We ran r2SCAN+U+rVV10 on TlCdFe2Cl8 (P1) and found that its electron DOS effective mass is 10 mₑ, its effective conduction band density of states (300 K) is 8.2e+20 cm^-3, its energy distance to the next-lowest conduction band with the same spin orientation is 0.04 eV, its separation between E_c↑ and E_c↓ is 1.97 eV, its hole effective mass m_h* is 16 mₑ and its hole density-of-states effective mass is 7.3 mₑ.
When monoclinic LaUSe4 (C2/m) is calculated with DFT-HSE06, the theoretical energy band gap is 1.69 eV.
When orthorhombic Sc3FeC4 (Immm) is calculated with DFT-r2SCAN, the d ln M/d ln V is 2.51 and the bulk modulus −V(∂P/∂V) is 171 GPa.
When rhombohedral LiCa2AtO6 (R-3) is calculated with DFT-r2SCAN, the E_g (r2SCAN, no SOC) is 2.05 eV.
When monoclinic C4H9CdCl3N2O (P21/c) is calculated with r2SCAN+rVV10, the bulk modulus B is 16 GPa.
We ran r2SCAN+rVV10 on Rb3NaCe3S8 (R-3m) and found that its ⟨V_Bader⟩(Rb) is 29.0 Å^3, its ⟨V_Bader⟩(Na) is 9.2 Å^3, its ⟨V_Bader⟩(Ce) is 18.7 Å^3 and its ⟨V_Bader⟩(S) is 34.8 Å^3.
When Cu6Ga2Al (C2/m) is calculated with DFT-r2SCAN, the lightness (L*) is 86, the color coordinate a* is 0.00, the CIELAB b* (+ yellow, − blue) is 6 and the C* is 6.
We ran r2SCAN+U on monoclinic AgCuF4 (P21/c) and found that its formation energy per atom is -1.59 eV atom⁻¹.